Q: What does SOGGA give for CuCdGaS3 (Cm)?
A: The electron effective mass is 0.09 electron masses.

Task: estimate the DFT (LDA) result for AsSe3S2F (P1) (remark: doubtful: it includes the strain energy of another functional's geometry).
Answer: formation energy -0.3 eV per atom

Q: What does DFT (r2SCAN) give for RbPbBr3 (Pnma)?
A: The volume is 36 Å³ per atom.

Task: estimate the optB86b-vdW result for Mo2CuNi (Pmm2).
Answer: calculated band gap 0.0 eV

Q: What does DFT (r2SCAN) give for LuCo4Ga (F-43m)?
A: The lattice constant a is 6.871 Å, the density is 9.836 g/cm³ and the mean distance to the nearest neighbour is 2.568 Å.

Q: What does DFT (r2SCAN) give for CaAl2SiSn (P3m1)?
A: The volume is 24 Å³ per atom.

Task: estimate the PET-MAD-S 1.6 (machine-learned potential) result for PdIn2 (I4/mcm).
Answer: elastic constant C44 20.54 GPa, Poisson's ratio (Hill average) 0.370, longitudinal speed of sound in a polycrystal 3.263 km/s, transverse speed of sound in a polycrystal 1.482 km/s and elastic Debye temperature 182.0 K

Q: What does vdW-DF2 give for Co2AlSi (Fm-3m) (+1.6% biaxial strain parallel to (110))?
A: The density of states within about 0.2 eV of the Fermi level is 0.345 states/eV per atom, the mean Fermi velocity is 5.364 10⁵ m/s, the spin polarisation near the Fermi level is 48.16 %, the largest spin moment on one atom is 0.629 μB, the energy relative to the unstrained cell is 5.262 meV/atom and the mean in-plane stress, positive in tension is 4.350 GPa.

Task: estimate the DFT-PBEsol result for Al3BN2P2 (P-4m2).
Answer: formation energy -0.8 eV per atom

Q: What does DFT-PBEsol give for WRhCu4 (F-43m)?
A: The bulk modulus is 235 GPa.

Q: What does DFT-PBEsol give for CuGaSi2O6 (R32)?
A: The lowest optical phonon at the zone centre (negative if imaginary) is -167.7 cm⁻¹.

Q: What does hybrid DFT (HSE06) give for CaCu2Sn2 (C2/m) (uniaxial ε_[001] = -1.5%, ε⊥ = 0)?
A: The density of states within about 0.2 eV of the Fermi level is 0.285 states/eV per atom.